DFT results

r2SCAN+rVV10 predicts that amorphous Ge50As14Te26Se10 (remark: a learned potential made the glass; this method failed its lab check; its conductivities tend to be low) has an Allen-Feldman thermal conductivity at 100 K of 0.169 W/mK, an Allen-Feldman thermal conductivity at 150 K of 0.179 W/mK, an Allen-Feldman thermal conductivity at 200 K of 0.184 W/mK, an Allen-Feldman thermal conductivity at 250 K of 0.186 W/mK, an Allen-Feldman thermal conductivity at 400 K of 0.189 W/mK and an Allen-Feldman thermal conductivity at 500 K of 0.189 W/mK.

r2SCAN predicts that amorphous Si79Zr21 oxide (remark: a learned potential made the glass) has a static relative permittivity of 5.456.

r2SCAN with HSE06's shift gives Ge6Sb30Te7Se57 glass (remark: a learned potential made the glass; this method failed a lab check: Tauc gap, between like materials) a calculated E_Tauc of 1.388 eV.

HSE06 predicts that amorphous Si50Sr41Ti9 oxide (remark: a learned potential made the glass) has a calculated bandgap with tail states of 4.620 eV.

r2SCAN+rVV10 predicts that Si glass (ρ = 2.285 g/cm³) (remark: a learned potential made the glass; this method failed its lab check; its conductivities tend to be low) has an Allen-Feldman thermal conductivity at 600 K of 0.894 W/mK.

r2SCAN+rVV10 predicts that 59.7ZrO2·29.8HfO2·10.5Al2O3 glass (remark: a learned potential made the glass) has a harmonic heat capacity at 500 K of 0.480 J g⁻¹ K⁻¹ and a harmonic heat capacity at 600 K of 0.498 J g⁻¹ K⁻¹.

r2SCAN gives 52.7B2O3·33.6SiO2·13.7GeO2 glass (remark: a learned potential made the glass) a static relative permittivity of 3.596.

r2SCAN gives 83.5ZrO2·9.9Al2O3·6.6SiO2 glass (remark: a learned potential made the glass) a static relative permittivity of 20.879.